First-principles data

crystal & symmetry & theory & mean distance between the indium site and the 3 closest atoms [Å] \\
\hline
CsInSe & C2/m & r2SCAN meta-GGA & 2.860 \\
InHOSe & P21/m & r2SCAN meta-GGA & 2.308 \\
BaCaIn2AsP & C2/m & r2SCAN meta-GGA & 2.766 \\